BaZrO3 (perovskite, 8 f.u.) with Y-for-Zr substitution (×2) and O vacancy (×1), lowest-energy arrangement found, fully relaxed cell, space group Pmm2, pseudocubic a ≤ b ≤ c
functional: LDA
remark: not checked against measurements
cell length a: 4.145 Å
cell length b: 4.174 Å
c lattice parameter: 4.201 Å
volume per f.u.: 72.69 Å^3
mean octahedron–anion–octahedron bond angle: 166.9 degrees

amorphous indium gallium oxide with an atomic In:Ga ratio of 1:5, Ga atom (bonded to 5 O; 3.28 Å from the defect) at an O vacancy with one H 2.8 Å away (charge -1; as H on metal; the missing O was bonded to 3 Ga; the metals nearest to the vacant site are Ga at 1.5 Å, Ga at 1.7 Å, Ga at 2.2 Å, Ga at 3.2 Å and Ga at 3.3 Å)
functional: r2SCAN
remark: such values missed their lab check; a learned potential made the glass; metals trap two of the electrons, and in HSE06 such forms are almost never as stable as charge +1
⁷¹Ga NMR quadrupolar coupling parameter C_Q: -15.5 MHz
EFG asymmetry parameter η: 0.34

the reaction Si3H8* → SiH3SiH2* + SiH3* on Si-terminated NbSi2(10-12) precovered with 7.8 CH3O per nm², 1.53 nm² cell
functional: r2SCAN+rVV10//rev-vdW-DF2
remark: the same calculation in rev-vdW-DF2 missed its lab check on clean surfaces' barriers; the surface itself rearranges; an adsorbed state may be short-lived; it may split as it lands; only an estimate, as no saddle converged
forward barrier Ea,fwd, referenced to the adsorbed reactant: 2.80 eV

Hf1 O4 Zr1 [Pc, no. 7], Ga substitutional on Hf adjacent to a La substitutional on Zr, polar orthorhombic phase, Hf and Zr in alternate (001) planes, charge -1, spin 1/2, about C1 symmetry, nucleus: Zr with 7 O at 2.05 to 2.30 Å, 2.15 Å from the atom with the most spin
functional: HSE06
remark: this charge is never the stable one; the isotropic part lacks core polarization
⁹¹Zr anisotropic hyperfine coupling constant b (A∥ = a + 2b): -0.44 MHz

Re [P6_3/mmc, no. 194], vacancy-assisted Cd migration, on the Re sublattice, in a pair with one Re vacancy
functional: optB86b-vdW on r2SCAN geometries
remark: the same calculation in r2SCAN missed its lab check on differences between solutes
activation energy of diffusion with equilibrium vacancies: 4.77 eV
Q at fixed vacancy concentration: 1.43 eV

α-Al2O3 [R-3c], Ga on Al's site next to La on Al's site, charge +2, spin 1, about C1 symmetry, nucleus: O with 2 Al at 1.89 to 1.94 Å, 1 Ga at 1.94 Å, 1 O at 2.17 Å and 1 La at 2.23 Å, 2.17 Å from the atom with the most spin
functional: PBEsol on HSE06 geometries
a_iso(¹⁷O): -20.9 MHz
A_dip(¹⁷O) (A∥ = A_iso + 2A_dip): -21.7 MHz
¹⁷O NQCC: -2.85 MHz
Voronoi atomic spin population ρ: 0.265 electrons

bare NiSi(010), in the setting Pnma, whose b is the shortest axis, N atom (bonded to C and Ta) of intact adsorbed Ta(NtBu)(NEt2)3, coverage 0.44 per nm²
functional: PBEsol ΔSCF on r2SCAN+rVV10 geometries
remark: its lab check passed, but had no case like this; the thin slab distorts; the surface is metastable, as it has a lower form; a charge-transfer final state, so the main line may lie higher
EB(N 1s) (EF = 0, calibrated to one experimental line): 397.42 eV

gaseous CoH(cod), name: (1,5-cyclooctadiene)hydridocobalt
functional: ωB97M-V//ωB97X-D3(BJ)
remark: a ground state's spin is unsure
ground-state 2S + 1 value: 3

β-Si3N4(0001) with a mixed termination of 6.0 NH2 nm⁻² and 6.0 NH nm⁻², etch step (*N)2(*NH)Si(SH) + HF(g) → (*N)2(*NH)SiF + H2S(g) (HF replacing SH), cell area 1.50 nm²
functional: transition-state theory on HSE06-D3(BJ)//r2SCAN+rVV10 with a ωB97M-V cluster correction
remark: r2SCAN+rVV10 missed its lab check on barriers
log10 k (k in s⁻¹, reaction from the adsorbed state, 25 °C): -24.0
log10 k (k in s⁻¹, reaction from the adsorbed state, 250 °C): -8.3
log10 k (k in s⁻¹, reaction from the adsorbed state, 600 °C): 0.1

zinc-blende SiGe [F-43m, no. 216], vanadium interstitial, an ordered alloy, charge 0, spin 1/2, about C3v symmetry, nucleus: Si with 4 Ge at 2.39 to 2.48 Å and 1 V at 2.43 Å, 2.43 Å from the atom with the most spin, mean of 3 alike
functional: r2SCAN on HSE06 geometries
remark: the ground state is unsure
Voronoi atomic spin population ρ: -0.002 electrons

MoSi2 [I4/mmm], dissolved Re, rich limits set by the pure elements or spontaneous vacancies, ignoring other compounds
functional: RPBE on r2SCAN geometries
remark: the same calculation in r2SCAN missed its lab check; may not be converged with the cell's size; this route is in doubt
equilibrium activation energy Q for diffusion via Mo vacancies in the Mo-rich limit, measured from its lowest-energy site: 9.42 eV
activation energy for Mo-vacancy-mediated diffusion at equilibrium under Si-rich conditions, referenced to the most stable site: 8.04 eV

substitutional Pd at a site 1.4 Å below the Mo(100) surface
functional: r2SCAN+rVV10 on rescaled rev-vdW-DF2 geometries
remark: the same calculation in rev-vdW-DF2 missed its lab check on pure metals
substitution energy of Pd for Mo relative to bulk Pd and bulk Mo: 0.79 eV
solute segregation energy (zero at the corresponding site 4.6 Å deep, negative where this site is more stable): -0.11 eV

α-cristobalite SiO2(101) at a hydroxyl coverage of 4.9 nm⁻² (one OH per silanol Si), reaction O-Al(NMe2)2* + H2O → O-Al(NMe2)(OH)* + HNMe2 (co-reactant's ligand exchange; following O-H* + Al(NMe2)3 → O-Al(NMe2)2* + HNMe2; the grafted Al is bonded to one O and one OH of the surface), cell area 1.63 nm²
functional: r2SCAN+rVV10
highest occupied orbital energy E_HOMO of the unreacted slab (vacuum level at zero): -5.39 eV
lowest unoccupied eigenvalue of the slab prior to the step (E_vac = 0): -1.24 eV
change in the slab's outward dipole per supercell on going from the initial surface to the saddle point: 0.24 e Å

IrO2 [P42/mnm], Pt on O's site
functional: optB86b-vdW on r2SCAN geometries
remark: not checked against measurements
heat of solution of platinum (references: bulk Pt, O2): 6.74 eV

TiBr4 adsorbed on Al-terminated Al3Ti(110) precovered with 7.1 Br per nm², supercell area of 1.4 nm²
functional: optB88-vdW//rev-vdW-DF2
remark: the same calculation in rev-vdW-DF2 missed its lab check on clean surfaces; the surface itself rearranges; the program warned about an electronic state; the layer has a lower arrangement that the search missed; may include a further rebuilding of the surface; it binds differently on the clean surface
adsorption energy difference from the bare surface (positive if weaker): 1.71 eV

V_O with NH added, near the amorphous HfO2/amorphous In2O3 interface, depth in a-HfO2 = 1.0 Å, relative to interface 1
functional: HSE06
remark: one site in one model; shallow levels aren't counted; the passivant doesn't stay bonded at the defect; the defect moves or rebonds away from this site; a nearby site is lower; a lower state of another sort isn't counted; includes a wider rearrangement of the stack; a more oxidized form may be more stable; its depth differs with its charge
most stable defect charge state with the Fermi energy at the amorphous In2O3 valence-band edge: 6 e

pre-reactive complex for gas-phase ligand exchange between HfH3F and AlH3 to form HfH4 and AlH2F, singlet spin state
functional: ωB97X-D3(BJ)
Mayer bond order (MBO) of the additional H–Al bond linking the reactants: 0.62
sum of Hirshfeld charges on the atoms of the first reactant: -0.10 e

amorphous indium zinc oxide with an atomic In:Zn ratio of 2:1, O atom (bonded to 2 In and 1 Zn at 2.06 to 2.11 Å), undefected host, quenched structure no. 7
functional: r2SCAN with semicore states
remark: such values missed their lab check; a learned potential made the glass
¹⁷O C_Q: -1.73 MHz

thermal ALD of Cu on Cu(111) from [Cu(iPr-amd)]2, then H2O2, doses: 10 Pa for 2 s then 100 Pa for 10 s, with 5 s purges, iPr-amd: N,N'-diisopropylacetamidinate
functional: a mean-field microkinetic model on r2SCAN+rVV10//rev-vdW-DF2 (worse than guessing on published processes)
remark: this model missed its lab check; the precursor already loosens a ligand as it lands; the model has no sink for the precursor's carbon, so any that stays limits growth; saturation is unsure, as dense layers rebuild the surface; no growth of Cu, with solid CuO favoured; that may be false, as this functional puts deposition too far uphill
net Cu deposition per ALD cycle at 200 °C: 0.00 atoms/nm²

Ta in place of one Al atom 2.1 Å below the Al/Ru-terminated RuAl(110) surface
functional: BEEF-vdW on rescaled rev-vdW-DF2 geometries
remark: the same calculation in rev-vdW-DF2 missed its lab check on pure metals
substitution energy of Ta for Al relative to bulk Ta and bulk Al: -0.45 eV
solute segregation energy (zero at the corresponding site 4.2 Å deep, negative where this site is more stable): -0.05 eV

HCN adsorbed on Al-terminated D023-ZrAl3(110)
functional: RPBE//rev-vdW-DF2
remark: the same calculation in rev-vdW-DF2 missed its lab check
ΔE_ads (negative for stable adsorption): -1.12 eV
formation energy relative to CH4(g), NH3(g) and H2(g): 2.08 eV

clean TiO2(110) (rutile), band of the skeletal bend at Ti bonded to six O (mixed with the symmetric Hf-O stretch of O bonded to Hf and two Ti; one mode per cell) at the reacting site after the step HfCl4 → HfCl3* + Cl*, 1.1 nm² surface cell
functional: r2SCAN+rVV10
remark: not checked against measurements; the product may have lower forms
IR band intensity per simulation cell (electric field along the surface normal): 110 km/mol

Sb in place of Si at the coincident-lattice interface between the Si-terminated (111) face of NiSi2 and the Ti-terminated (111) face of TiN, one solute per 0.88 nm² of interface, lattice-matched at 7:12 surface cells with a 10.9° twist, mismatch strain of -2.8% and -2.8% taken up by TiN
functional: PBEsol
remark: the same calculation in r2SCAN missed its lab check; an idealized interface, with no sites tried inside the TiN; the conductor would break within itself first
solute-induced change in the work of separation per solute atom in the Rice-Wang model, solute on the NiSi2 side after fracture (negative = embrittling): -1.28 eV

monoclinic ZrO2 [P2_1/c, no. 14], La substitutional on Zr adjacent to a N substitutional on O, charge -1, spin 1/2, on the O site with 4 Zr at a mean 2.21 Å, about C1 symmetry, nucleus: O with 2 Zr at 1.98 to 2.07 Å and 1 La at 2.24 Å, 4.49 Å from the atom with the most spin
functional: r2SCAN on HSE06 geometries
remark: this charge is never the stable one
¹⁷O NQCC: 1.32 MHz
Voronoi atomic spin population ρ: 0.021 electrons

outward diffusion of F at the Sc-terminated ScSi(010) surface, axes c < a < b, the most weakly bound atom of an adsorbed layer of 5.2 F atoms/nm² (3 per cell), with the others left on the surface, from its most stable site up to 2.15 Å deep to that on the surface
functional: r2SCAN+rVV10 + harmonic transition-state theory on rescaled rev-vdW-DF2 geometries and vibrations
remark: not checked against measurements; a lower route may have been missed; the saddle leads to a state with another adatom moved
decadic logarithm of the 200 °C rate coefficient in s⁻¹: 10.0
decadic logarithm of the 300 °C rate coefficient in s⁻¹: 10.5
decadic logarithm of the 400 °C rate coefficient in s⁻¹: 10.8

*CCHNH → *CCHN + *H on the Co/Si-terminated CoSi2(110) facet
functional: rev-vdW-DF2
remark: this method missed its lab check
forward barrier Ea,fwd, referenced to the adsorbed reactant: 1.20 eV

B diffusion along the coincidence interface of Cu(111) with bcc Ta(110), CSL-type match of 14:10 surface cells, in-plane rotation 10.2°, Ta strain 3.1% and -2.7%
functional: PBEsol
remark: the same calculation in r2SCAN missed its lab check; an idealized interface
total activation energy for diffusion along [-101]: 1.39 eV
total activation energy for diffusion along [1-21]: 1.39 eV
activation energy in the easiest direction minus the bulk value: 0.42 eV
activation energy in the easiest direction minus the bulk value, plus the segregation energy: -1.38 eV

amorphous In-Ga-Zn oxide (In:Ga:Zn = 1:4:1), O atom (bonded to 3 Ga; 2.57 Å from the defect) at an O vacancy holding two H (charge +2; as one H on metal and a hydroxyl; the missing O was bonded to 1 In, 1 Ga and 1 Zn; nearest metals Ga at 2.1 Å, Zn at 2.2 Å, In at 2.7 Å, Ga at 2.8 Å and Zn at 3.1 Å)
functional: LAK on r2SCAN geometries
remark: such values missed their lab check; a learned potential made the glass
¹⁷O C_Q: 4.23 MHz

a-InGaZnO (In:Ga:Zn = 2:1:1), O atom (bonded to 2 Ga and 2 Zn; 2.90 Å from the defect) at an O vacancy holding one H (charge -1; as H on metal; the missing O was bonded to 1 Ga and 2 Zn; nearest metals Zn at 1.6 Å, Ga at 1.6 Å, Zn at 2.6 Å, Zn at 2.7 Å and Zn at 3.4 Å)
functional: r2SCAN
remark: such values missed their lab check; a learned potential made the glass; it may ionize in a larger cell; metals trap two of the electrons, and in HSE06 such forms are almost never as stable as charge +1
¹⁷O C_Q: -2.17 MHz
EFG asymmetry parameter η: 0.76

wurtzite GaN [P63mc], Li on Ga's site next to Si on Ga's site, charge +1, spin 1, about C1 symmetry, nucleus: N with 3 Ga at 1.90 to 1.92 Å and 1 Li at 1.93 Å, 3.37 Å from the atom with the most spin
functional: r2SCAN on HSE06 geometries
remark: in a test radical the isotropic part was over 25% off the all-electron value
a_iso(¹⁴N): 5.32 MHz
¹⁴N dipolar HFCC A_dip (A∥ = A_iso + 2A_dip): 2.69 MHz

cubic In2O3, Ca substitutional on In, at the In site with 6 O neighbors (average distance 2.18 Å), spin moment 1 μB in the 0 charge state and 0 μB in the -1 charge state
functional: HISS
remark: the same atoms are lower as another defect
generalised configuration coordinate offset ΔQ between the 0 and -1 charge states: 3.56 amu^½ Å
maximum atomic displacement between charge states 0 and -1: 0.28 Å

cubic Y2O3, Ca substitutional on Y adjacent to a Hf substitutional on Y, charge +1, spin 1/2, on the Y site with 6 O at a mean 2.28 Å and the Y site with 6 O at a mean 2.28 Å, about C1 symmetry, nucleus: Ca with 6 O at 2.34 to 2.51 Å, part of the defect, 2.51 Å from the atom with the most spin
functional: PBEsol on HSE06 geometries
remark: the isotropic part lacks core polarization
A_iso(⁴³Ca): 0.76 MHz
anisotropic ⁴³Ca hyperfine constant b (A∥ = a + 2b): -0.34 MHz